Calculated properties

When Hf at the Σ9 (221)[1-10] symmetric tilt grain boundary in bcc Mo (most stable site, one solute atom per 0.89 nm²) is calculated with r²SCAN, the shortest Hf-Mo distance from the solute is 2.79 Å, the Bader charge of the Hf solute is 1.37 e and the Voronoi volume of the Hf solute is 19.8 Å³.

When Hf at the Mo(110)/TiN(111) coincidence interface with Ti-terminated TiN (most stable site, solute coverage 1 atom per 0.98 nm², 14:13 coincidence cell, 0.8° rotation, TiN strained 0.2% and -2.7%) is calculated with r²SCAN (remark: an idealized interface, with no sites tried inside the TiN), the shortest Hf-Mo distance from the solute is 2.72 Å, the Bader charge of the Hf solute is 1.17 e, the Hirshfeld magnetic moment of the Hf solute is 0.00 μB and the Voronoi volume of the Hf solute is 16.3 Å³.